1. (V_S + O) near the interface of monolayer MoS2 with an overlying amorphous HfO2 film, 1.5 Å inside the MoS2 monolayer, measured from interface 1: HISS (remark: one site in one model; not checked against measurements) Eb(O) at constant q = 0 (vs. free O atom, Eb > 0 means bound) 6.63 eV, Eb (>0 bound, free O atom reference) with EF at the VBM of ML MoS2 6.42 eV, ΔEb (positive if bound) vs. a free O atom, EF = (E_VBM + E_CBM)/2 of monolayer MoS2 6.63 eV, E_bind (free O atom reference, >0 = bound), EF = E_CBM of single-layer MoS2 5.44 eV
2. an N vacancy with added O near the interface of SiO2 on Si3N4, 1.1 Å into the amorphous SiO2 from interface 1: HSE06 (remark: one site in one model; the defect moves or rebonds away from this site; its rebonding leaves an atom further out short of a bond; not checked against measurements) Eb(O) at constant q = +1 (vs. free O atom, Eb > 0 means bound) 6.77 eV, Eb(O) at constant q = 0 (vs. free O atom, Eb > 0 means bound) 6.32 eV, Eb(O) at constant q = -1 (vs. free O atom, Eb > 0 means bound) 6.58 eV, oxygen binding energy (positive when bound, relative to the free atom) for EF at the top of the valence band of amorphous Si3N4 6.77 eV, Eb(O) at EF = midgap of a-Si3N4 (vs. free O atom, Eb > 0 means bound) 6.54 eV, energy gain on capture of a free O atom (positive if bound), Fermi level at the a-Si3N4 conduction band minimum 6.58 eV